{"formula": "zirconium nickel silicide (ZrNiSi3)", "sg": "Cmmm, orthorhombic", "xc": "r2SCAN", "spin polarisation of the current, negative for the minority spin [%]": 0.0, "lowest plasma frequency of any direction [eV]": 2.17, "highest plasma frequency of any direction [eV]": 3.76, "resistivity times mean free path [10⁻¹⁶ Ω m²]": 28.1, "resistivity times mean free path, along the best axis [10⁻¹⁶ Ω m²]": 21.4, "resistivity times mean free path, along the worst axis [10⁻¹⁶ Ω m²]": 52.7}
{"formula": "lutetium iron germanide (LuFe2Ge2)", "sg": "I4/mmm, tetragonal", "xc": "r2SCAN", "spin polarisation of the current, negative for the minority spin [%]": 66, "lowest plasma frequency of any direction [eV]": 3.77, "highest plasma frequency of any direction [eV]": 4.40, "resistivity times mean free path [10⁻¹⁶ Ω m²]": 19.5, "resistivity times mean free path, along the best axis [10⁻¹⁶ Ω m²]": 18.2, "resistivity times mean free path, along the worst axis [10⁻¹⁶ Ω m²]": 20.3}
{"formula": "uranium tungsten boride (UWB2)", "sg": "Pnma, orthorhombic", "xc": "r2SCAN", "spin polarisation of the current, negative for the minority spin [%]": 0.0, "lowest plasma frequency of any direction [eV]": 1.40, "highest plasma frequency of any direction [eV]": 1.87, "resistivity times mean free path [10⁻¹⁶ Ω m²]": 27.9, "resistivity times mean free path, along the best axis [10⁻¹⁶ Ω m²]": 21.7, "resistivity times mean free path, along the worst axis [10⁻¹⁶ Ω m²]": 38.2}
{"formula": "Hf6CoAl2 intermetallic", "sg": "P-62m, hexagonal", "xc": "r2SCAN", "spin polarisation of the current, negative for the minority spin [%]": 0.0, "lowest plasma frequency of any direction [eV]": 1.98, "highest plasma frequency of any direction [eV]": 5.57, "resistivity times mean free path [10⁻¹⁶ Ω m²]": 13.3, "resistivity times mean free path, along the best axis [10⁻¹⁶ Ω m²]": 6.4, "resistivity times mean free path, along the worst axis [10⁻¹⁶ Ω m²]": 28.8}
{"formula": "Ti4SnN3", "sg": "P63/mmc", "xc": "r2SCAN", "spin polarisation of the current, negative for the minority spin [%]": 0.0, "lowest plasma frequency of any direction [eV]": 3.40, "highest plasma frequency of any direction [eV]": 3.95, "resistivity times mean free path [10⁻¹⁶ Ω m²]": 13.4, "resistivity times mean free path, along the best axis [10⁻¹⁶ Ω m²]": 12.0, "resistivity times mean free path, along the worst axis [10⁻¹⁶ Ω m²]": 17.4}
{"formula": "CaMgPd intermetallic", "sg": "Pnma, orthorhombic", "xc": "r2SCAN", "spin polarisation of the current, negative for the minority spin [%]": 0.0, "ratio of the highest to the lowest plasma frequency": 1.15}
{"formula": "β-SiZr", "xc": "r2SCAN", "spin polarisation of the current, negative for the minority spin [%]": 0.0}
{"formula": "calcium indium nitride (Ca3In4N3)", "sg": "I4/mmm, tetragonal", "xc": "r2SCAN+rVV10", "spin polarisation of the current, negative for the minority spin [%]": 0.0, "root-mean-square Fermi velocity [10⁵ m/s]": 11.23, "lowest plasma frequency of any direction [eV]": 1.88, "resistivity times mean free path [10⁻¹⁶ Ω m²]": 19.7, "resistivity times mean free path, along the best axis [10⁻¹⁶ Ω m²]": 14.0, "resistivity times mean free path, along the worst axis [10⁻¹⁶ Ω m²]": 107.8}
{"formula": "CSnZr2 MAX phase", "xc": "r2SCAN+rVV10", "spin polarisation of the current, negative for the minority spin [%]": 0.0, "root-mean-square Fermi velocity [10⁵ m/s]": 6.51, "lowest plasma frequency of any direction [eV]": 3.35, "resistivity times mean free path [10⁻¹⁶ Ω m²]": 15.0, "resistivity times mean free path, along the best axis [10⁻¹⁶ Ω m²]": 12.3, "resistivity times mean free path, along the worst axis [10⁻¹⁶ Ω m²]": 26.5}
{"formula": "ScOs intermetallic", "sg": "Pm-3m, cubic", "xc": "r2SCAN", "spin polarisation of the current, negative for the minority spin [%]": 0.0, "lowest plasma frequency of any direction [eV]": 8.10, "highest plasma frequency of any direction [eV]": 8.10, "resistivity times mean free path [10⁻¹⁶ Ω m²]": 5.4, "resistivity times mean free path, along the best axis [10⁻¹⁶ Ω m²]": 5.4, "resistivity times mean free path, along the worst axis [10⁻¹⁶ Ω m²]": 5.4}
{"formula": "PaB12", "sg": "Fm-3m", "xc": "r2SCAN", "spin polarisation of the current, negative for the minority spin [%]": 0.0, "lowest plasma frequency of any direction [eV]": 4.21, "highest plasma frequency of any direction [eV]": 4.21, "resistivity times mean free path [10⁻¹⁶ Ω m²]": 13.3, "resistivity times mean free path, along the best axis [10⁻¹⁶ Ω m²]": 13.3, "resistivity times mean free path, along the worst axis [10⁻¹⁶ Ω m²]": 13.3}
{"formula": "D022-Ga3Ti", "xc": "r2SCAN", "spin polarisation of the current, negative for the minority spin [%]": 0.0}
{"formula": "calcium nickel silicide (CaNi2Si2)", "sg": "I4/mmm, tetragonal", "xc": "r2SCAN", "spin polarisation of the current, negative for the minority spin [%]": 0.0, "lowest plasma frequency of any direction [eV]": 5.42, "highest plasma frequency of any direction [eV]": 5.48, "resistivity times mean free path [10⁻¹⁶ Ω m²]": 9.6, "resistivity times mean free path, along the best axis [10⁻¹⁶ Ω m²]": 8.9, "resistivity times mean free path, along the worst axis [10⁻¹⁶ Ω m²]": 11.4}
{"formula": "RhBi3 intermetallic", "sg": "Pnma, orthorhombic", "xc": "r2SCAN+D4", "spin polarisation of the current, negative for the minority spin [%]": 0.0, "root-mean-square Fermi velocity [10⁵ m/s]": 4.76, "lowest plasma frequency of any direction [eV]": 2.75, "highest plasma frequency [eV]": 4.14, "resistivity times mean free path [10⁻¹⁶ Ω m²]": 21.9, "resistivity times mean free path, along the best axis [10⁻¹⁶ Ω m²]": 15.3}
{"formula": "BaGe2N2Sr2", "sg": "P21/m, monoclinic", "xc": "r2SCAN+rVV10", "spin polarisation of the current, negative for the minority spin [%]": 0.0, "root-mean-square Fermi velocity [10⁵ m/s]": 4.94, "lowest plasma frequency of any direction [eV]": 0.36, "resistivity times mean free path [10⁻¹⁶ Ω m²]": 52.6, "resistivity times mean free path, along the best axis [10⁻¹⁶ Ω m²]": 18.2, "highest plasma frequency [eV]": 3.65}
{"formula": "niobium arsenide (Nb3As)", "sg": "I-4, tetragonal", "xc": "r2SCAN", "spin polarisation of the current, negative for the minority spin [%]": 0.0, "lowest plasma frequency of any direction [eV]": 1.68, "highest plasma frequency of any direction [eV]": 1.88, "resistivity times mean free path [10⁻¹⁶ Ω m²]": 31.1, "resistivity times mean free path, along the best axis [10⁻¹⁶ Ω m²]": 28.8, "resistivity times mean free path, along the worst axis [10⁻¹⁶ Ω m²]": 32.3}